Q: What does r2SCAN on r2SCAN+rVV10 geometries give for a surface Ir atom (bonded to 9 Ir, and to 2 C of the adsorbate; 0.2 Å above the adsorbate-free surface's top heavy atom; one of 2 alike) beside intact adsorbed pyrrole on bare Ir(111) (coverage 0.98 per nm²)?
A: The Bader charge of Ir (ground state) is 0.05 e and the Bader charge of Ir (with the core hole, counting its charge) is -0.10 e.